Simulation summary

[r2SCAN] ScSnO₂ (#166): average Sc Bader charge = 2.08 e, average Sn Bader charge = 0.68 e, average O Bader charge = -1.38 e
[r2SCAN] MgNiAu₆ (#123): average Mg Bader charge = 1.65 e, average Ni Bader charge = 0.35 e, average Au Bader charge = -0.33 e
[r2SCAN+rVV10] NaCePo2 (R-3m): average Na Bader charge = 0.85 e, average Ce Bader charge = 1.64 e, average Po Bader charge = -1.24 e
[r2SCAN] La₂Pd₃Al₄Ge (#115): average La Bader charge = 1.53 e, average Pd Bader charge = -2.35 e, average Al Bader charge = 1.37 e, average Ge Bader charge = -1.48 e
[r2SCAN] PdPt₃Cu₂ (#164): average Pd Bader charge = 0.09 e, average Pt Bader charge = -0.26 e, average Cu Bader charge = 0.35 e
[r2SCAN] Y₂HfCo₉ (#166): average Y Bader charge = 1.48 e, average Hf Bader charge = 1.62 e, average Co Bader charge = -0.51 e
[r2SCAN] YAu₃Si₂ (#12): average Y Bader charge = 1.83 e, average Au Bader charge = -0.89 e, average Si Bader charge = 0.42 e
[r2SCAN+rVV10] Zr₃I₂Br₄ (#156): average Zr Bader charge = 1.34 e, average I Bader charge = -0.61 e, average Br Bader charge = -0.70 e
[r2SCAN] Co₄Zn₅ (#139): average Co Bader charge = -0.06 e, average Zn Bader charge = 0.05 e
[r2SCAN+rVV10] Rb₃SbSe₄ (#62): average Rb Bader charge = 0.81 e, average Sb Bader charge = 1.18 e, average Se Bader charge = -0.91 e
[r2SCAN] P₃Te₂O₁₂ (#148): average P Bader charge = 3.87 e, average Te Bader charge = 2.82 e, average O Bader charge = -1.44 e
[r2SCAN] Cs2HgZn2H6 (P-1): average Cs Bader charge = 0.83 e, average Hg Bader charge = -0.05 e, average Zn Bader charge = 0.64 e, average H Bader charge = -0.48 e
[r2SCAN] LaRu₂B₂ (#139): average La Bader charge = 1.63 e, average Ru Bader charge = -0.45 e, average B Bader charge = -0.36 e
[r2SCAN] Na₂BeGeO₄ (#14): average Na Bader charge = 0.87 e, average Be Bader charge = 1.76 e, average Ge Bader charge = 2.43 e, average O Bader charge = -1.48 e
[r2SCAN] LaWMoSi₂C (#47): average La Bader charge = 1.55 e, average W Bader charge = 0.67 e, average Mo Bader charge = 0.65 e, average Si Bader charge = -0.66 e, average C Bader charge = -1.55 e
[r2SCAN] PaFeSi₂ (#62): average Pa Bader charge = 1.58 e, average Fe Bader charge = -0.47 e, average Si Bader charge = -0.55 e
[r2SCAN] C15 CaAl2 (Fd-3m): average Ca Bader charge = 1.27 e, average Al Bader charge = -0.63 e
[r2SCAN+rVV10] Na₂InAlS₄ (#82): average Na Bader charge = 0.86 e, average In Bader charge = 1.35 e, average Al Bader charge = 2.35 e, average S Bader charge = -1.36 e
[r2SCAN] Hf3TiIn4 (Pmna): average Hf Bader charge = 0.68 e, average Ti Bader charge = 0.79 e, average In Bader charge = -0.71 e
[r2SCAN] ScMgPdIn (#216): average Sc Bader charge = 1.39 e, average Mg Bader charge = 1.47 e, average Pd Bader charge = -1.80 e, average In Bader charge = -1.05 e
[r2SCAN] Sc₂AgAu (#225): average Sc Bader charge = 1.61 e, average Ag Bader charge = -1.23 e, average Au Bader charge = -1.99 e
[r2SCAN] ThPdAl (#189): average Th Bader charge = 1.57 e, average Pd Bader charge = -2.08 e, average Al Bader charge = 0.51 e
[r2SCAN+U+rVV10] CuSO4·H2O (P-1): average Cu Bader charge = 1.36 e, average H Bader charge = 0.65 e, average S Bader charge = 4.09 e, average O Bader charge = -1.35 e
[r2SCAN] ZrFe₂CP (#63): average Zr Bader charge = 1.91 e, average Fe Bader charge = 0.40 e, average C Bader charge = -1.67 e, average P Bader charge = -1.04 e